Computed values

PBEsol ΔSCF on r²SCAN+rVV10 geometries gives a surface Zn atom (bonded to 3 O, and to N of the adsorbate; 1.0 Å below the adsorbate-free surface's top heavy atom) beside intact adsorbed HfCp(NMe2)3 on hydroxylated wurtzite ZnO(0001) with a bridging OH density of 5.6 × 10¹⁴ cm⁻² (0.92 nm⁻² coverage) (remark: its lab check passed, but had no case like this; the slab has an unscreened polarization field; partly dissociated, with a bond stretched by over 18%; the slab's own field lowers the top's lines by roughly 0.2 eV against the substrate's; its calibration, in a metal, may not carry over; a bond of the surface opens; less sure, as electrons probably drifted into a level that the hole pulls down) a Zn 2p3/2 binding energy (referenced to the vacuum level of the adsorbate-free surface, calibrated to one measured line) of 1024.11 eV.